1. ullmannite-type PdSbSe: r2SCAN, for the best-conducting or the mean polarisation (remark: above a zero of ε1 at 0.31 eV that is too damped to count) lowest plasmon excitation energy (polarization-averaged or polarized along the best-conducting direction) 6.22 eV